DFT results

When cesium tellurite (Cs2TeO3) in P31m, trigonal is calculated with PBEsol, harmonic, the lowest Γ-point optical phonon frequency (PBEsol, negative if imaginary) is 20 cm-1, the PBEsol wavenumber of the highest mode at q = 0 with no LO-TO correction is 706 cm-1, the lowest phonon frequency at cell-doubling q-points (PBEsol, negative if imaginary) is 24 cm-1, the most negative imaginary-mode wavenumber calculated with the PBEsol functional (0 if none) is 0 cm-1, the PBEsol highest phonon frequency ω_max is 720 cm-1 and the PBEsol mean phonon frequency ⟨ω⟩ is 209 cm-1.

When PbMgO3 in R3c, rhombohedral is calculated with PBEsol, harmonic, the lowest Γ-point optical phonon frequency (PBEsol, negative if imaginary) is 129 cm-1, the PBEsol wavenumber of the highest mode at q = 0 with no LO-TO correction is 563 cm-1, the lowest phonon frequency at cell-doubling q-points (PBEsol, negative if imaginary) is 77 cm-1, the most negative imaginary-mode wavenumber calculated with the PBEsol functional (0 if none) is 0 cm-1, the PBEsol highest phonon frequency ω_max is 585 cm-1 and the PBEsol mean phonon frequency ⟨ω⟩ is 328 cm-1.

When HoPd4Au2Hg in I4/mmm, tetragonal is calculated with PBEsol, harmonic, the lowest Γ-point optical phonon frequency (PBEsol, negative if imaginary) is 47 cm-1, the PBEsol wavenumber of the highest mode at q = 0 with no LO-TO correction is 176 cm-1, the lowest phonon frequency at cell-doubling q-points (PBEsol, negative if imaginary) is 45 cm-1, the most negative imaginary-mode wavenumber calculated with the PBEsol functional (0 if none) is 0 cm-1, the PBEsol highest phonon frequency ω_max is 176 cm-1 and the PBEsol mean phonon frequency ⟨ω⟩ is 113 cm-1.

When Ra7SrO8 in P4/mmm, tetragonal is calculated with PBEsol, harmonic, the lowest Γ-point optical phonon frequency (PBEsol, negative if imaginary) is -93 cm-1, the PBEsol wavenumber of the highest mode at q = 0 with no LO-TO correction is 431 cm-1, the lowest phonon frequency at cell-doubling q-points (PBEsol, negative if imaginary) is -93 cm-1, the most negative imaginary-mode wavenumber calculated with the PBEsol functional (0 if none) is -93 cm-1 and the PBEsol highest phonon frequency ω_max is 452 cm-1.